Simulation summary

## EuAuSi in I41md
DFT-r2SCAN results
formation energy: -0.77 eV per atom

## BaMgI4 in Pnma
r2SCAN+rVV10 results
magnetic moment: 0.00 μB per atom